Task: estimate the r2SCAN on HSE06 geometries result for Al on Si's site next to P on Si's site in ZrSiO4 [I41/amd] (charge +1, spin 1/2, about Cs symmetry, nucleus: Zr with 8 O at 2.12 to 2.34 Å, 2.34 Å from the atom with the most spin).
Answer: CQ(⁹¹Zr) -17.3 MHz and net spin within the atom's Voronoi cell -0.011 electrons

Task: estimate the PBEsol on HSE06 geometries result for N on O's site next to N on O's site in monoclinic ZrO2 [P21/c] (charge -1, spin 1/2, on the O site with 4 Zr at a mean 2.21 Å and the O site with 4 Zr at a mean 2.21 Å, about Ci symmetry, nucleus: Zr with 6 O at 2.07 to 2.27 Å and 1 N at 2.27 Å, 2.27 Å from the atom with the most spin, mean of 2 alike) (remark: this charge is never the stable one).
Answer: CQ(⁹¹Zr) -19.3 MHz and net spin within the atom's Voronoi cell 0.010 electrons

Q: What does PBEsol on HSE06 geometries give for F on O's site next to Sc on Hf's site in HfZrO4 [Pc] (polar orthorhombic phase, Hf and Zr in alternate (001) planes, charge -1, spin 1/2, on the O site with 2 Hf and 1 Zr at a mean 2.11 Å, about C1 symmetry, nucleus: Zr with 6 O at 2.08 to 2.27 Å and 1 F at 2.34 Å, with the most spin) (remark: not checked against measurements; the sign means little, as η is near 1)?
A: The CQ(⁹¹Zr) is -40.6 MHz.

Q: What does r2SCAN on HSE06 geometries give for Zr on Al's site next to interstitial H in wurtzite AlN [P63mc] (charge -1, spin 1/2, about Cs symmetry, nucleus: Zr with 1 H at 1.85 Å and 5 N at 2.09 to 2.81 Å, part of the defect and with the most spin) (remark: not checked against measurements)?
A: The CQ(⁹¹Zr) is 62.2 MHz.

Task: estimate the DD-PBE0 on HSE06 geometries result for a complex of a Zr atom occupying a Hf lattice site and a Zr atom occupying a Hf lattice site in o-hafnium oxide [Pca2₁] (charge -1, spin 1/2, about C1 symmetry, nucleus: Zr with 7 O at 2.08 to 2.40 Å, part of the defect, 3.23 Å from the atom with the most spin) (remark: not checked against measurements; the electron may be partly the host's own).
Answer: CQ(⁹¹Zr) -16.1 MHz